amorphous In-Ga-Zn oxide (In:Ga:Zn = 1:3:6), Ga atom (bonded to 4 O; 3.73 Å from the defect) at interstitial H (charge -1; as a hydroxyl; nearest metals Zn at 2.5 Å, Ga at 2.5 Å, In at 2.6 Å, Zn at 2.6 Å and Zn at 2.9 Å) / DFT-r2SCAN (remark: not checked against measurements; a learned potential made the glass; metals trap two of the electrons, and in HSE06 such forms are almost never as stable as charge +1; includes a lasting rearrangement of the glass; without the cell's charged background, about 0.2 eV higher per unit of positive charge; with the core hole its sign may differ) / initial-state contribution to the Ga 1s binding energy shift from the average over Ga atoms in the defect-free film -0.24 eV / change in the atom's initial-state Ga 1s binding energy on introducing the defect -0.10 eV
amorphous ternary oxide containing indium and gallium in a mole ratio of 1 to 1, Ga atom (bonded to 5 O; 3.93 Å from the defect) at interstitial H (charge +1; as a hydroxyl; nearest metals Ga at 2.4 Å, In at 2.6 Å, Ga at 2.9 Å, In at 3.0 Å and In at 3.2 Å) / DFT-r2SCAN (remark: not checked against measurements; a learned potential made the glass; without the cell's charged background, about 0.2 eV higher per unit of positive charge; with the core hole its sign may differ) / initial-state contribution to the Ga 1s binding energy shift from the average over Ga atoms in the defect-free film -0.27 eV / change in the atom's initial-state Ga 1s binding energy on introducing the defect 0.05 eV
Ga₂O₃ in the amorphous state, Ga atom (bonded to 5 O; 2.28 Å from the defect) at interstitial H (charge -1; as H on metal; nearest metals Ga at 1.6 Å, Ga at 2.3 Å, Ga at 2.6 Å, Ga at 2.7 Å and Ga at 3.1 Å) / DFT-r2SCAN (remark: not checked against measurements; a learned potential made the glass; usually not the lowest form at this charge; includes a lasting rearrangement of the glass; without the cell's charged background, about 0.2 eV higher per unit of positive charge; with the core hole its sign may differ) / initial-state contribution to the Ga 1s binding energy shift from the average over Ga atoms in the defect-free film 0.47 eV / change in the atom's initial-state Ga 1s binding energy on introducing the defect 0.12 eV
amorphous Ga-Zn oxide (Ga:Zn = 1:1), Ga atom (bonded to 4 O; 3.40 Å from the defect) at an O vacancy holding one H (charge -1; as H on metal; the missing O was bonded to 1 Ga and 3 Zn; nearest metals Ga at 1.5 Å, Zn at 1.7 Å, Zn at 1.8 Å, Zn at 2.0 Å and Ga at 3.3 Å) / DFT-r2SCAN (remark: not checked against measurements; a learned potential made the glass; metals trap two of the electrons, and in HSE06 such forms are almost never as stable as charge +1; without the cell's charged background, about 0.2 eV higher per unit of positive charge; with the core hole its sign may differ) / initial-state contribution to the Ga 1s binding energy shift from the average over Ga atoms in the defect-free film -0.23 eV / change in the atom's initial-state Ga 1s binding energy on introducing the defect 0.02 eV
a-InGaZnO₄ (cooling rate 3 K/ps), Ga atom (neighbours O at 1.84, 1.85, 1.88 and 1.89 Å; nearest metal Zn at 2.98 Å; 3.36 Å from the defect) at interstitial H (charge +1; as a hydroxyl; nearest metals Zn at 2.3 Å, In at 2.7 Å, In at 2.7 Å, In at 2.8 Å and Zn at 3.0 Å) / DFT-r2SCAN (remark: not checked against measurements; a learned potential made the glass; without the cell's charged background, about 0.2 eV higher per unit of positive charge; with the core hole its sign may differ) / initial-state contribution to the Ga 1s binding energy shift from the average over Ga atoms in the defect-free film -0.03 eV / change in the atom's initial-state Ga 1s binding energy on introducing the defect 0.36 eV
amorphous In-Ga-Zn oxide (In:Ga:Zn = 1:2:1), Ga atom (bonded to 5 O; 1.96 Å from the defect) at an O vacancy (charge +2; the missing O was bonded to 3 Ga; nearest metals Ga at 2.0 Å, Ga at 2.1 Å, Ga at 2.2 Å, Zn at 2.7 Å and Zn at 3.1 Å) / DFT-r2SCAN (remark: not checked against measurements; a learned potential made the glass; without the cell's charged background, about 0.2 eV higher per unit of positive charge; with the core hole its sign may differ) / initial-state contribution to the Ga 1s binding energy shift from the average over Ga atoms in the defect-free film -0.14 eV / change in the atom's initial-state Ga 1s binding energy on introducing the defect 0.06 eV
amorphous ternary oxide containing indium and gallium in a mole ratio of 1 to 2, Ga atom (bonded to 4 O; 3.56 Å from the defect) at interstitial H (charge +1; as a hydroxyl; nearest metals Ga at 2.5 Å, Ga at 2.5 Å, Ga at 2.7 Å, Ga at 3.3 Å and Ga at 3.5 Å) / DFT-r2SCAN (remark: not checked against measurements; a learned potential made the glass; without the cell's charged background, about 0.2 eV higher per unit of positive charge; with the core hole its sign may differ) / initial-state contribution to the Ga 1s binding energy shift from the average over Ga atoms in the defect-free film -0.22 eV / change in the atom's initial-state Ga 1s binding energy on introducing the defect 0.21 eV
amorphous In-Ga-Zn oxide (In:Ga:Zn = 3:1:2), Ga atom (bonded to 5 O; to 4 O without the defect; 3.38 Å from the defect) at interstitial H (charge -1; as H on metal; nearest metals Zn at 1.7 Å, In at 1.9 Å, Ga at 2.4 Å, Zn at 3.2 Å and In at 3.3 Å) / DFT-r2SCAN (remark: not checked against measurements; a learned potential made the glass; usually not the lowest form at this charge; without the cell's charged background, about 0.2 eV higher per unit of positive charge; with the core hole its sign may differ) / initial-state contribution to the Ga 1s binding energy shift from the average over Ga atoms in the defect-free film -0.15 eV / change in the atom's initial-state Ga 1s binding energy on introducing the defect -0.08 eV